First-principles data

Formula  Space group  Theory  Remark  Energy of mixing ΔE_mix (reference states: Sc2Ru3Sn and Sc2Mn3Sn, both in space group P-3m1) [meV per atom]
Sc2Mn2RuSn  C2/m  r2SCAN+rVV10  doubtful: it includes the strain energy of another functional's geometry  -20.66
Sc2MnRu2Sn  C2/m  HISS  doubtful: it includes the strain energy of another functional's geometry  -60.62